Simulation summary

freestanding (100)-oriented tetragonal HfO2 (P42/nmc) thin film with a thickness of 8 cation layers, top and bottom surfaces each with 1 O swapped for as many NH per 37 Å², Miller indices of the 3.6 × 3.6 × 5.2 Å cell; one-shot HSE06 on r2SCAN+rVV10 orbitals and geometries (remark: not checked against measurements); bulk energy of the parent phase with respect to monoclinic P21/c bulk 155.5 meV per cation
vacuum-separated ZrO2 (001) slab containing 6 cation planes and constructed from the non-centrosymmetric orthorhombic structure (space group Pca2_1), polar axis c, with 1 × (O²⁻ added on the positive face and O²⁻ taken off on the negative face) per 27 Å² cell, faces named by its polarization as cut; LDA on r2SCAN+rVV10 geometries (remark: not checked against measurements); bulk energy of the parent phase with respect to monoclinic P21/c bulk 40.1 meV per cation
vacuum-separated Hf0.5Zr0.5O2 (001) slab containing 6 cation planes and constructed from the non-centrosymmetric orthorhombic structure (space group Pca2_1), polar along c, alternating Hf/Zr cation planes, lateral lattice relaxed (areas as cut), bare surfaces named after the polarization direction as cut; r2SCAN+rVV10 (remark: not checked against measurements); bulk energy of the parent phase with respect to monoclinic P21/c bulk 39.3 meV per cation